Calculated properties

Al₂AuPd₂ (space group P4/mbm, tetragonal) by r2SCAN meta-GGA → nearest neighbours (Pd–Al) 2.54 Å, nearest neighbours (Pd–Au) 2.82 Å
CaMgCuGa (space group C2/m) by r2SCAN meta-GGA → resistivity times mean free path along worst axis 22.8 ×10⁻¹⁶ Ω m²
HgNpO₈Te₂ (space group C2/m, monoclinic) by HSE06 hybrid DFT → calculated band gap 3.51 eV
CdBr₂·2H₂O (space group C2/m, monoclinic) by r2SCAN+rVV10 → electron mass (at 28° from [101]) 0.28 m_e, electron mass (at 8° from [10−1]) 0.31 m_e, electron mass (along b) 0.45 m_e
C22H36CoN6O12 (space group P-1) by r2SCAN+rVV10 → distance to the next valence band of its spin 0.13 eV, distance to the valence top of the other spin 0.38 eV
Ba₂P₇I (space group P2₁/m, monoclinic) by r2SCAN+rVV10 → bulk modulus 33 GPa
RhHf₂Si₂ (space group P4/mbm, tetragonal) by r2SCAN meta-GGA → states at Fermi level with spin-orbit coupling 0.45 per eV per atom, cohesive energy with spin-orbit coupling 6.33 eV/atom
AuPdMg₃ (space group Cmcm, orthorhombic) by r2SCAN meta-GGA → resistivity times mean free path along worst axis 16.6 ×10⁻¹⁶ Ω m²